crystal & space group & case & functional & remark & formation energy per atom [eV/atom] & lab value \\
\hline
CsRbPtBi₂ & Cmcm & - & DFT-PBEsol & - & -0.35 & - \\
CaY2Te3 & Immm & - & mBEEF & doubtful: it includes the strain energy of another functional's geometry & -1.53 & - \\
LaCoAl & Pbcm & - & PET-OMat-S (machine-learned potential) & - & -0.36 & - \\
Pt3Ni5 & P4/mmm & - & DFT (r2SCAN) & - & -0.08 & - \\
rock-salt AgF & Fm-3m & - & DFT-PBEsol & - & -0.82 & formation enthalpy = -204.6 kJ/mol (298 K) \\
Rh₃CuGa₄ & I4/mmm & - & vdW-DF3-opt2 & doubtful: it includes the strain energy of another functional's geometry & -0.47 & - \\
Nb₆VPt & I4/mmm & - & DFT (r2SCAN) & - & -0.18 & - \\
Bi4Te4SO & P2/m & - & DFT (LDA) & doubtful: it includes the strain energy of another functional's geometry & -0.34 & - \\
ZrIr2In & I4/mmm & - & DFT-PBEsol & - & -0.62 & - \\
BeCdSe2 & Pmc21 & - & r2SCAN+D3(BJ) & - & -0.78 & - \\
KRb₃Na₂Ir₂Br₁₂ & Cm & - & DFT (LDA) & doubtful: it includes the strain energy of another functional's geometry & -1.51 & - \\
Ag₅Al₂ & R3̄m & - & r2SCAN+D3(BJ)-ATM & doubtful: it includes the strain energy of another functional's geometry & -0.01 & - \\
HfV₂Ta₆C₆ & Immm & - & PET-OMat-S (machine-learned potential) & - & -0.58 & - \\
Nb₄VGe₃ & I4/mcm & - & DFT (r2SCAN) & - & -0.55 & - \\
V2MoSe6 & C2/m & sheet, 1 layer & rVV10 & - & -0.48 & - \\
Ga₃AlAs₂Sb₂ & Cm & - & DFT (LDA) & doubtful: it includes the strain energy of another functional's geometry & -0.21 & - \\
L12 VPd₃ & - & - & DFT (LDA) & not the ground state; doubtful: it includes the strain energy of another functional's geometry & -0.23 & - \\
copper germanium telluride (Cu₂GeTe₃) & Cmc2₁ & - & r2SCAN+D3(BJ) & doubtful: it includes the strain energy of another functional's geometry & -0.08 & Cu2GeTe3 (phase not stated): formation enthalpy = -92 kJ/mol (298 K, EMF) \\
Ce₄CuPt₃In₂ & Amm2 & - & DFT-PBEsol & - & -0.77 & - \\
SnZnSe2 & P63mc & - & DFT (r2SCAN) & doubtful: it includes the strain energy of another functional's geometry & -0.51 & - \\
Sr5Ga2 & C2/c & - & DFT-PBEsol & - & -0.22 & - \\
manganese gallium oxide (MnGa₂O₄) & Fd3̄m & - & BLYP & not the ground state; doubtful: it includes the strain energy of another functional's geometry & -1.83 & - \\
HfZr2Ir2Cu & C2/m & - & DFT (r2SCAN) & - & -0.73 & - \\
Zr₃S₅Te & P31m & - & DFT (LDA) & doubtful: it includes the strain energy of another functional's geometry & -1.54 & - \\